{"formula": "In₂AlN₃", "sg": "Cmc2₁, no. 36", "xc": "DFT (r2SCAN)", "formation energy per atom [eV/atom]": -0.60}
{"formula": "Cu2MgSiS4", "sg": "Pmn21", "xc": "an optimally tuned hybrid (PBE-based)", "optimally tuned short-range exact-exchange fraction [%]": 25.8, "⟨r²⟩ − ⟨r⟩² of the Wannier function used for tuning [Å²]": 3.41}